Crystal & System & Functional & Remark & Defect charge q stable over the whole In$_{0.5}$Ga$_{0.5}$As bandgap [e] \\
\hline
interstitial hydrogen close to the interface between Al$_2$O$_3$ and In$_{0.5}$Ga$_{0.5}$As(110) & 6.0 Å into the amorphous Al2O3 from interface 2, the lower (110) face of In0.5Ga0.5As against Al2O3, bonded to 1 O at charge +1, bonded to 2 Al at charge -1 & r²SCAN & one site in one model; shallow levels aren't counted; includes a wider rearrangement of the stack; its depth differs with its charge & -1 \\